First-principles data

We ran HSE on Nb2Re7 [P-3m1] (same cell size and shape as V2Re7) and found that its N(E) within ~0.2 eV of E_F is 0.565 states/eV per atom.